Compound; Space group; System; Method; Remark; Result
CuC2N2Se2; P-1, no. 2; in the unit cell of CuC2N2S2; r2SCAN+D3(BJ); without LO-TO splitting; highest zone-center phonon 2194 cm-1
Ni2Nb; P6/mmm, no. 191; pressurized to 12 GPa; DFT (PBEsol); without LO-TO splitting; highest zone-center phonon 304 cm-1
CuAuSr2; Amm2, no. 38; -; r2SCAN meta-GGA; -; "electron-phonon coupling constant λ 0.243; electrons' mean free path at 300 K 11.71 nm"
W2NbTaC2; P3m1, no. 156; -; DFT (PBEsol); without LO-TO splitting; highest zone-center phonon 679 cm-1